r2SCAN+rVV10 run on Sb2Se2S (space group #166) finished: modulus of rigidity = 23 GPa, elastic modulus = 56 GPa
r2SCAN meta-GGA run on Zn4Zr3TiN8 (space group P3m1) finished: cell volume per atom = 11.9 Å3/atom
r2SCAN+rVV10 run on Ga15P5Se11 (space group Cm) finished: cell volume per atom = 23.0 Å3/atom
r2SCAN meta-GGA run on Ba3GaTe4I (space group #140), (110) face finished: E_surf = 0.32 J m⁻²
r2SCAN+rVV10 run on Sr9O7 (space group #164) finished: magnetic moment = 0.00 μB/atom
HSE06 with spin-orbit coupling where it matters, at 300 K run on AlSi8As (space group #160) finished: density of states effective mass for electrons mde with the HSE06 hybrid functional = 1.20 mₑ
strained cells' levels (r2SCAN, without spin-orbit coupling) run on CuAsTe (space group #15), temperature: 600, bands: hse06, carriers: electrons, doping: 19 finished: deformation potential constant E1 for electrons = 2.2 eV
r2SCAN meta-GGA run on tetragonal triiron boride (space group #82), (001) face finished: E_surf = 2.68 J m⁻²
phonons alone in r2SCAN, at 300 K run on Sc4GaGe3O4 (space group P3m1) finished: electron MFP at room temperature (r²SCAN, incl. SOC correction if any) = 9.0 nm, intrinsic (phonon-limited) resistivity ρe-ph at room temperature (r²SCAN plus SOC correction, if any) = 51.03 μΩ cm
r2SCAN+rVV10 run on SiS2-type beryllium chloride finished: modulus of rigidity = 8 GPa, elastic modulus = 20 GPa
strained cells' levels (r2SCAN, without spin-orbit coupling) run on NaCu3TiSe4 (space group #215), temperature: 900, bands: hse06, carriers: electrons, doping: 19 finished: deformation potential constant E1 for electrons = 2.1 eV
r2SCAN meta-GGA run on Mn7Fe2S8 (space group #166) finished: bulk modulus = 54 GPa
r2SCAN meta-GGA run on HgZnSeS (space group I212121) finished: cell volume per atom = 24.1 Å3/atom
r2SCAN+rVV10 run on TlGeTe2 (space group #55), (230) face (remark: may be polar) finished: E_surf = 0.26 J m⁻²
r2SCAN meta-GGA run on RhSb3 (space group Im-3) finished: bulk modulus = 98 GPa; vs observed: bulk modulus = 95 GPa (skutterudite)
r2SCAN meta-GGA run on Lu2O2Te (space group #164) finished: crystallographic density Dx = 9.49 g/cm³, energy relative to competing phases = 89 meV atom⁻¹, cohesive energy = 6.40 eV per atom
DFT (PBEsol) run on HfTa6Mo5 (space group P4/mmm) finished: crystallographic density Dx = 14.34 g/cm³, density of states at the Fermi energy = 0.85 per eV per atom
r2SCAN meta-GGA run on B1 indium nitride finished: modulus of rigidity = 110 GPa, elastic modulus = 275 GPa
DFT (PBEsol) run on TiTaB2 (space group #26), (021) face finished: E_surf = 3.53 J m⁻²
r2SCAN meta-GGA run on Be3Sn2P4Se (space group #16) finished: heat of formation = -0.41 eV per atom
r2SCAN+U run on SrBiFeTiO6 (space group #146) finished: crystallographic density Dx = 6.65 g/cm³, energy relative to competing phases = 21 meV atom⁻¹
r2SCAN+rVV10 run on Li2GeS3 (space group Imm2) finished: heat of formation = -1.01 eV per atom
HSEsol run on Ga4SnS4 (space group #205) finished: total (electronic + ionic) dielectric constant = 10.7
r2SCAN meta-GGA run on BaMgTe2O7 (space group #40) finished: ε∞ (r2SCAN) = 3.80
Boltzmann equation in PET-MAD, on a structure that the potential relaxed and DFT didn't run on SrFe3PdSb12 (space group R-3), temperature: 300 finished: proportion of lattice thermal conductivity due to interband phonon tunnelling at room temperature (Boltzmann transport, machine-learned interatomic potential) = 2.83 %, four-phonon scattering rate normalized to the total rate for heat-carrying phonons at room temperature (BTE with MLP force constants) = 7.0 %, Λ50 at room temperature (phonon BTE, MLIP) = 97.9 nm, lattice thermal conductivity κa at room temperature (Boltzmann transport, ML potential) = 6.78 W/m-K, b-axis lattice thermal conductivity at room temperature (machine-learned interatomic potential, phonon BTE) = 6.78 W/m-K, MLIP-based BTE lattice thermal conductivity along c at room temperature = 7.84 W/m-K
r2SCAN+U run on molybdenum(III) oxide (space group #206), (111) face finished: E_surf = 1.23 J m⁻²
strained cells' levels (r2SCAN, without spin-orbit coupling) run on LiGa6Si (space group #166), temperature: 900, bands: hse06, carriers: electrons, doping: 19 finished: deformation potential constant E1 for electrons = 2.1 eV
r2SCAN+rVV10 run on Si2(CN2)N2 (space group #41) finished: magnetic moment = 0.00 μB/atom
HSE06 hybrid DFT run on Rb2Hf3O6(O2) (space group #2) finished: high-frequency dielectric constant = 3.03, lowest optical phonon frequency at Γ = 47 cm-1, frequency of the highest optical mode at the Γ point (LO–TO splitting included) = 964 cm-1
r2SCAN meta-GGA run on Y2Si3O3N4 melilite finished: bulk modulus = 171 GPa
r2SCAN meta-GGA run on HgCl2 (space group Pnnm), (011) surface finished: VBM depth below vacuum = 8.01 eV
r2SCAN meta-GGA run on MgTiVB2N2 (space group #160) finished: heat of formation = -1.11 eV per atom